DFT results

TlCrPa2O8 (Cmmm)
functional: r2SCAN
electron density of states mass: 0.86 m_e
effective density of conduction states at 300 K: 2e+19 per cm³
distance to the next conduction band of its spin: 0.78 eV
hole mass: 27 m_e
hole density of states mass: 16 m_e
effective density of valence states at 300 K: 1.6e+21 per cm³